Computed values

| crystal | symmetry | system | functional | E_f [eV/atom] |
|---|---|---|---|---|
| Na6TaNbSe8 | Pm | - | DFT-HSE06 | -1.08 |
| Cs2Na2Al3Cl13 | P1 | - | r2SCAN+rVV10 | -2.06 |
| tetragonal Y2SnTe3 | P-4m2, No. 115 | - | HSEsol | -1.34 |
| monoclinic LiFeSiO4 | Pc, No. 7 | - | DFT-PBE | -2.08 |
| KCoF4 | C2/c | - | r2SCAN+U | -2.52 |
| rhombohedral Sr2CoSnO6 | R-3, No. 148 | - | r2SCAN+rVV10 | -2.24 |
| hexagonal LaRh2Ga3 | P6/mmm, No. 191 | - | DFT-r2SCAN | -0.80 |
| monoclinic LaY2GaO6 | P21, No. 4 | - | DFT-r2SCAN | -3.40 |
| hexagonal YPtAs | P63mc, No. 186 | - | DFT-PBE | -1.22 |
| RbY2SbS5 | P21/c | - | r2SCAN+rVV10 | -1.72 |
| orthorhombic BaCaMgAs2 | Cmc21, No. 36 | - | r2SCAN+rVV10 | -1.32 |
| triclinic SiHBr3·H2O | P1, No. 1 | - | r2SCAN+D4 | -0.78 |
| cubic Ti4H3 | I-43d, No. 220 | - | DFT-PBEsol | -0.31 |
| orthorhombic EuCoC2 | Amm2, No. 38 | - | DFT-r2SCAN | -0.18 |
| rhombohedral CoFe2SnO6 | R3, No. 146 | - | r2SCAN+U | -1.66 |
| monoclinic KAg3Se2 | C2/m, No. 12 | - | r2SCAN+rVV10 | -0.50 |
| tetragonal Rb2OsO2Br4 | I4/mmm, No. 139 | - | r2SCAN+rVV10 | -1.26 |
| Si2H4O(OH)Cl | P21 | - | r2SCAN+rVV10 | -1.00 |
| tetragonal KCaInSb2 | I-4m2, No. 119 | - | r2SCAN+rVV10 | -0.68 |
| RbSbF6 | I41 | - | DFT-PBE | -2.50 |
| orthorhombic TlIn2F7 | Cmmm, No. 65 | - | DFT-HSE06 | -2.50 |
| hexagonal Rb2PaTaSe6 | P63mc, No. 186 | - | DFT-r2SCAN | -1.34 |
| triclinic Tl3PS4 | P-1, No. 2 | - | r2SCAN+rVV10 | -0.50 |
| LiMn2VS4 | I-42m | - | DFT-PBE | -0.79 |
| Ruddlesden-Popper Ba2PbO4 | I4/mmm, No. 139 | - | r2SCAN+rVV10 | -2.29 |
| rhombohedral Re5Os2B4 | R-3m, No. 166 | - | DFT-r2SCAN | -0.21 |
| orthorhombic Cs2LiLaBi2 | Ibam, No. 72 | non-spin-polarized | DFT-r2SCAN | -0.77 |
| orthorhombic LaCrS3 | Pnma, No. 62 | - | DFT-PBE | -1.45 |
| cubic Hf2FeNi | Fm-3m, No. 225 | - | DFT-r2SCAN | -0.25 |
| monoclinic SrCrAs2 | P21/m, No. 11 | - | DFT-PBE | -0.60 |
| Pd3Br2Cl4 | P-1 | - | r2SCAN+rVV10 | -0.58 |
| tetragonal Hf3Rh2C2 | I4/mmm, No. 139 | - | DFT-r2SCAN | -0.97 |